First-principles data

formula	theory	remark	fragmentation energy at 0 K [eV]
the gas-phase dissociation CrOF2⁺ → CrF2⁺ + O	ωB97M-V//ωB97X-D3(BJ)	not checked against measurements; unsure, as CCSD(T) disagrees	2.97
gas-phase dissociation GaMe2(SH)⁻ → GaMe2 + SH⁻	ωB97M-V//ωB97X-D3(BJ)	not checked against measurements	1.71